Simulation summary

HSE06@PBE predicts that CaSiO3 (monocalcium silicate) (R-3c) has a theoretical smallest direct gap of 5.659 eV.
DFT-PBEsol gives TiNiSi4 (P4/mmm) (on the lattice of CoNiSi4) a mean distance to the nearest neighbour of 2.256 Å and a mean distance from the Ti site to its 8 nearest neighbours of 2.396 Å.
DFT-PBEsol predicts that ordered Al2Te0.5Se0.5P (Fmm2) has an energy of formation of -0.1 eV/atom.
PET-OMat-S (machine-learned potential) gives MnZnTe2 (P-3m1) (remark: not the ground state) a lowest optical phonon at the zone centre (negative if imaginary) of 60.38 cm⁻¹.